Calculated properties

- gaseous ZrCl(NMe2), name: chloro(dimethylamido)zirconium: binary-encounter-Bethe (BEB) theory on G0W0 levels//ωB97X-D3(BJ) (remark: not checked against measurements; a ground state's spin is unsure) peak total electron-impact ionization cross section 18.2 Å², electron energy at the peak of the ionization cross section 66 eV
- V_O near the interface of Al₂O₃ with cation-terminated In₀.₅Ga₀.₅As(001), 0.1 Å into the In₀.₅Ga₀.₅As from interface 1, its upper cation-terminated (001) face against Al₂O₃: HSE06 (remark: one site in one model; one charge is only metastable; this method missed its lab check) transition level above valence band of In0.5Ga0.5As (+2/+1) -0.18 eV, transition level above valence band of In0.5Ga0.5As (+2/0) -0.26 eV, transition level above valence band of In0.5Ga0.5As (+1/0) -0.33 eV, transition level above valence band of In0.5Ga0.5As (0/-1) 2.84 eV, transition level above valence band of In0.5Ga0.5As (0/-2) 2.01 eV, transition level above valence band of In0.5Ga0.5As (-1/-2) 1.18 eV
- indium gallium oxide (amorphous, 3 In per 1 Ga), O atom (bonded to 4 In; 3.84 Å from the defect) at interstitial H (charge +1; as a hydroxyl; nearest metals In at 2.6 Å, In at 2.6 Å, In at 2.6 Å, In at 2.8 Å and In at 3.2 Å): r2SCAN (remark: not checked against measurements; a learned potential made the glass; includes a lasting rearrangement of the glass; without the cell's charged background, about 0.2 eV higher per unit of positive charge; with the core hole its sign may differ) initial-state O 1s binding-energy shift (relative to its element's mean in the defect-free film) -0.23 eV, initial-state O 1s binding-energy shift (relative to the same atom without the defect) -0.23 eV
- H-terminated Ge(100)-(2×1) (one H per dimer atom), etch step (*Ge)2(*GeH)Ge(OH) + H2O(g) + NH3(g) → (*Ge)(*GeH)Ge(OH)2 + *GeH + NH3(g) (H2O breaking the Ge-Ge back bond, with NH3 as the proton's relay), 1.28 nm² surface cell: HSE06-D3(BJ)//r²SCAN+rVV10 (remark: not checked against measurements) co-adsorption energy of both molecules before reaction (negative if bound) -1.04 eV, reaction energy (from the separated reactants to the separated products) 0.54 eV, reaction energy (from the separated reactants to the adsorbed products, before desorption) 0.15 eV, desorption energy of the gaseous product 0.39 eV
- adsorbate-free Ni(111), surface Ni atom (bonded to H and 9 Ni, and to C of the adsorbate; level with the adsorbate-free surface's top heavy atom; one of 2 alike) beside the adsorbed product of the step ZnEt2 → ZnEt* + Et*, at a coverage of 1.20/nm²: r²SCAN ΔSCF on r²SCAN+rVV10 geometries (remark: its lab check passed, but had no case like this; the product may have lower forms; about the mean of a spin-split line) core-level Ni 2p3/2 binding-energy shift (relative to the substrate's own line) -0.15 eV, initial-state part of the Ni 2p3/2 shift (relative to the substrate's own line) -0.17 eV, final-state (screening) part of the Ni 2p3/2 shift (relative to the substrate's own line) 0.02 eV
- gaseous SnCl3(acac), name: (acetylacetonato)trichlorotin: binary-encounter-Bethe (BEB) theory on G0W0 levels//ωB97X-D3(BJ) (remark: not checked against measurements) total electron-impact ionization cross section at 10 eV 0.00820 Å², total electron-impact ionization cross section at 12 eV 0.621 Å², total electron-impact ionization cross section at 15 eV 3.71 Å², total electron-impact ionization cross section at 20 eV 10.1 Å², total electron-impact ionization cross section at 30 eV 19.3 Å², total electron-impact ionization cross section at 50 eV 26.9 Å²
- AlN, Hf–Hf complex (HfAl–HfAl), charge 0, spin 1, about Cs symmetry, nucleus: Hf with 5 N at 2.05 to 2.90 Å, part of the defect and with the most spin, mean of 2 alike: r²SCAN on HSE06 geometries (remark: hardly checked against measurements for such a metal; the ground state is unsure; the orbital term is left out, and may be large; the isotropic part lacks core polarization) isotropic ¹⁷⁷Hf hyperfine coupling a 60.3 MHz, axial ¹⁷⁷Hf hyperfine coupling b (A∥ = a + 2b) 14.0 MHz
- reaction of the silicon oxynitride model cluster Si(OSiH₃)₂(NH₂)-OSiH₃ with H₃PO₄ in water to break the Si–O bond, 3 additional explicit H₂O, etchant at 1 mol L⁻¹, associative reaction path: B3LYP-D4/C-PCM (remark: this method missed its lab check; probably overstates the barrier, as another protonated group would leave first; rough, as its top isn't a saddle) Gibbs energy rise at 25 °C (between the two points that set ωB97M-V's barrier) 39.5 kJ/mol